{"formula": "amorphous InGaZnO₄ generated with a cooling rate of 270 K/ps", "case": "Zn atom (bonded to 4 O at 1.90 to 2.19 Å), quenched structure 5, no defects", "xc": "r²SCAN", "remark": "such values missed their lab check; a learned potential made the glass", "⁶⁷Zn NMR quadrupolar coupling parameter C_Q [MHz]": -31.6, "ηQ": 0.72}
{"formula": "transfer of OH from adsorbed Mo(OH) to the Mo(321) surface, leaving a Mo adatom", "xc": "r2SCAN+rVV10//rev-vdW-DF2", "remark": "this method puts whole depositions too far uphill", "reaction energy with each species adsorbed separately [eV]": -0.19}
{"formula": "(0001) face of α-quartz (SiO₂) carrying 9.7 geminal silanol groups per square nanometre", "case": "ordered monolayer of the aminosilane C22H49NSi (O-H* + R-SiMe2(NMe2) → O-SiMe2R* + HNMe2, R = octadecyl), Γ = 1.95 molecules nm⁻², 2/cell", "xc": "rev-vdW-DF2", "remark": "this kind of calculation missed its lab check; such tilts were far too large", "average inclination of the tails to the substrate normal [degrees]": 69.5}
{"formula": "bare AlN(10-10)", "case": "O atom (in ClMoO2; bonded to Mo, and to Al of the surface) of the adsorbed product of the step MoO2Cl2 → MoO2Cl* + Cl*, coverage 1.08 per nm²", "xc": "PBEsol ΔSCF on r2SCAN+rVV10 geometries", "remark": "not checked against measurements; the product may have lower forms", "O 1s binding energy minus that of O bonded to Mo in gaseous MoO₂Cl₂ [eV]": -2.68}
{"formula": "N interstitial impurity inside a free-standing trigonal-prismatic (2H) MoS₂ monolayer", "xc": "rev-vdW-DF2", "remark": "the same atoms are lower as another defect; not checked against measurements", "binding energy of the free neutral atom to the sheet (positive if bound) [eV]": 1.46}
{"formula": "gaseous pyrimidine", "xc": "ωB97X-D3(BJ)", "minimum Hirshfeld group charge q(CH) [e]": 0.00, "most positive stockholder (Hirshfeld) charge on a single CH moiety [e]": 0.17, "per-atom N Hirshfeld charge [e]": -0.20}
{"formula": "H-for-S substitution in a freestanding 2H-phase WS₂ monolayer", "xc": "HSE06", "remark": "a lower bound, as the guest's own compounds aren't counted; not checked against measurements", "formation energy of the neutral defect under W-rich conditions, with μ_H referenced to H₂ gas [eV]": 1.52, "formation energy of the neutral defect under S-rich conditions, with μ_H referenced to H₂ gas [eV]": 2.90}
{"formula": "TaSi₂", "sg": "P6₂22", "case": "silver interstitial defect", "xc": "PBEsol on r2SCAN geometries", "remark": "not checked against measurements", "Ag defect formation energy (reference: elemental bulk Ag) [eV]": 5.40}
{"formula": "amorphous oxide with a metal composition of In:Ga:Zn = 1:2:1", "case": "In atom (bonded to 5 O at 2.08 to 2.27 Å), quenched structure 1, no defects", "xc": "r²SCAN", "remark": "such values missed their lab check, which had only other elements; a learned potential made the glass", "¹¹⁵In quadrupole coupling C_Q (eQV_zz/h) [MHz]": -164, "ηQ": 0.43}
{"formula": "P6_3mc GaN with a substitutional Si_N concentration of 6.1×10²⁰ cm⁻³ (1.39% of N sites)", "case": "periodically repeated neutral dopants, lattice constants fixed at the undoped r2SCAN values, no SOC", "xc": "r²SCAN", "remark": "not checked against measurements; the valence band edge is ill-defined", "computed centre of gravity of the minority-spin impurity band in the band gap above the top of the valence band [eV]": 0.88, "computed offset from the valence band maximum to the lower edge of the minority-spin in-gap dopant band [eV]": 0.65, "computed highest energy of the dopant-induced gap band in the minority spin channel with respect to the VBM [eV]": 1.05, "band filling of the minority-spin impurity states in the gap [%]": 67, "dopant (Si) contribution to the spin-minority defect band in the gap [%]": 22, "in-gap IB weight on the NN atoms of Si (minority spin, ↓) [%]": 27}
{"formula": "AlMe2Cl adsorbed on Si(111) with one H on each top Si atom", "case": "undissociated, 0.87 molecules/nm²", "xc": "r2SCAN+rVV10", "remark": "not checked against measurements; counts from the monomer, though the vapour can be largely dimers", "Ead (negative values indicate attraction to the surface) [eV]": -0.44}
{"formula": "HfO₂", "sg": "Pca2₁", "case": "hydrogen interstitial defect, charge +1, C1 symmetry, local vibrational mode: the 2nd highest of 3, a bend or wag of H across its bond to O", "xc": "r²SCAN", "harmonic wavenumber shift Δν for ¹⁸O-for-¹⁶O substitution at one oxygen atom 0.97 Å from the defect's hydrogen [cm^-1]": -2.6}
{"formula": "amorphous oxide with a metal composition of In:Ga:Zn = 2:3:1", "case": "O atom (bonded to 3 In and 1 Zn; 2.85 Å from the defect) at an O vacancy holding one H (charge -1; as H on metal; the missing O was bonded to 1 In and 2 Ga; nearest metals Ga at 2.0 Å, In at 2.1 Å, Ga at 2.2 Å, Ga at 2.6 Å and Ga at 3.4 Å)", "xc": "r²SCAN", "remark": "not checked against measurements; a learned potential made the glass; it may ionize in a larger cell; metals trap two of the electrons, and in HSE06 such forms are almost never as stable as charge +1; without the cell's charged background, about 0.2 eV higher per unit of positive charge; with the core hole its sign may differ", "initial-state O 1s core-level binding energy shift relative to the O average in the defect-free film [eV]": 0.46, "change in the atom's initial-state O 1s binding energy on introducing the defect [eV]": -0.10}
{"formula": "beta-Si₃N₄", "case": "oxygen interstitial defect, charge-state-specific ground-state geometry", "xc": "HSE06", "remark": "the supercell may bias an open shell's anisotropy; not checked against measurements", "minimum principal component of the elastic dipole tensor, charge state +1, Fermi level at the valence band maximum (positive for expansion) [eV]": 7.1, "middle of the three eigenvalues of the elastic dipole P, charge state q = +1, Fermi level pinned at the VBM, P > 0 for expansion [eV]": 16.0, "P1 in the +1 charge state for EF = Ev (elastic dipole principal values ordered P1 ≥ P2 ≥ P3, positive for dilatation of the crystal) [eV]": 26.1}
{"formula": "N₂H₄/W(110) adsorption system", "xc": "r2SCAN+rVV10//rev-vdW-DF2", "remark": "the same calculation in rev-vdW-DF2 missed its lab check", "adsorption energy, with more negative values meaning stronger binding [eV]": -2.04, "formation energy with NH₃(g) and H₂(g) as reference states [eV]": 0.01}
{"formula": "the gas-phase dissociative ionization e⁻ + ZnMe(NCO) → ZnMe⁺ + NCO + 2 e⁻", "xc": "PBE0-D3(BJ)//ωB97X-D3(BJ)", "remark": "not checked against measurements", "minimum energy thermochemically required for the reaction at 0 K [eV]": 11.83}
{"formula": "interstitial F in amorphous Ga-Zn oxide (Ga:Zn = 1:5)", "case": "at a site where it rests at charge -1 as a fluoride ion, with F bonded to Ga at 1.89 Å, Zn at 2.01 Å, Fermi level at the conduction band minimum, against ½F2", "xc": "HSE06 (relaxed in HSE06)", "remark": "a learned potential made the glass; not checked against measurements; one site in one model", "defect formation energy E^f[X^q] for q = -1 [eV]": -3.58}
{"formula": "dissociation of adsorbed HCOOH into adsorbed COOH and H on Ru(0001) with 1.3 preadsorbed ethylbenzene molecules per nm²", "case": "1.59 nm² cell, PhEt: ethylbenzene", "xc": "rev-vdW-DF2", "remark": "this method missed its lab check on clean surfaces' barriers", "intrinsic activation energy of the surface step, from the adsorbed reactant [eV]": 0.23, "activation barrier for the back reaction starting from separately adsorbed products [eV]": 1.32}
{"formula": "amorphous In-Zn oxide (In:Zn = 1:5)", "case": "nearest metal to an H on metal at an O vacancy holding one H (charge -1; with two electrons trapped on metals)", "xc": "LAK ΔSCF on r2SCAN geometries", "remark": "not checked against measurements; a learned potential made the glass; without the cell's charged background, about 0.2 eV higher per unit of positive charge; most sites may ionize in a larger cell; most sites are probably less stable than at charge +1", "ΔEB(Zn 2p) relative to the Zn average in the defect-free film (mean of 4 sites where the atom is Zn) [eV]": 0.34, "minimum Zn 2p core-level binding-energy shift over 4 Zn sites (relative to the Zn mean in the defect-free film) [eV]": -0.13, "highest Zn 2p core-level shift among 4 Zn sites, relative to the mean Zn 2p binding energy of the defect-free film [eV]": 0.67}
{"formula": "Be-doped ZnO (P63mc, 6.25% of Zn sites substituted, 2.6×10²¹ cm⁻³)", "case": "periodically repeated neutral dopants, lattice constants fixed at the undoped r2SCAN values, no SOC", "xc": "r²SCAN", "remark": "not checked against measurements", "ratio of free-carrier concentration in the host bands to dopant concentration": 0.00}
{"formula": "Si substituting for Mo at the coincidence interface of tetragonal MoSi2(110) with β-Si3N4(0001)", "case": "substituting for Mo 2.2 Å from the interface plane, one antisite atom per 0.53 nm², matched at 3:1 surface cells, rotated by 29.9°, Si3N4 strained by 3.1% and 2.8%", "xc": "r²SCAN", "remark": "not checked against measurements; an idealized interface, with no sites tried inside the Si3N4; the two sides sheared, so it depends on the coverage; the antisite atom relaxes over 1 Å off that site", "bulk-to-segregation-site energy difference for the solute, substitutional in bulk MoSi₂ as reference (negative = exothermic segregation) [eV]": -3.33}
{"formula": "the gas-phase reaction SiMe3(NHEt) → SiMe3(NH2) + C2H4", "xc": "ωB97M-V//PBE0-D3(BJ)", "remark": "not checked against measurements", "reaction enthalpy ΔHr at T = 298 K [kJ mol⁻¹]": 65.6, "Gibbs free energy change of the reaction at 298 K and 1 bar [kJ mol⁻¹]": 19, "Gibbs free energy change of the reaction at 500 K and 1 bar [kJ mol⁻¹]": -15, "Gibbs free energy change of the reaction at 700 K and 1 bar [kJ mol⁻¹]": -49}
{"formula": "P(OEt)3 adsorbed on bare Cu(111)", "case": "undissociated, 0.67 molecules/nm²", "xc": "vdW-DF2", "min. d(P–Cu), adsorbate P to surface Cu [Å]": 2.37}
{"formula": "aqueous cleavage of the Si-O bond of SiF2-O in the ring SiF2O(SiH2O)4 (a cluster model of SiO2) by water", "case": "+3 explicit H2O, pure H2O, associative, not the lowest path found", "xc": "ωB97M-V/C-PCM//B3LYP-D4", "remark": "this method missed its lab check", "Δ‡G at 25 °C (greatest increase from the reactants or any preceding local minimum) [kJ mol⁻¹]": 57.8}